Computed values

We ran DFT-r2SCAN on a gold substitutional on platinum (AuPt) in PtCoO$_2$ (R-3m, no. 166) (1 in every 7 substituted) (remark: doubtful: the average over energy may be far from the value at the Fermi level itself, and can even change the other way) and found that its density of states within about 0.4 eV of the Fermi energy is 0.195 states/eV per atom.
When a (001)-oriented surface of Y$_3$Se$_2$S$_2$ (C2/m, no. 12) (6.8 Å thick) is calculated with DFT-PBEsol, the calculated energy band gap is 0.0 eV.
We ran r2SCAN+rVV10 on TiCu$_5$ (F-43m, no. 216) and found that its E$_{form}$ is 0.0 eV per atom.
We ran DFT-r2SCAN on a neutral missing potassium atom (VK) in KLaFe$_2$O$_6$ (P4/mmm, no. 123) (relative to the pure elements, supercell of 40 atoms) and found that its formation energy E$_f$ is 4.2 eV.